First-principles data

BaBi4Sb3 (Pm-3m) by r2SCAN → V/N 35.6 Å³ per atom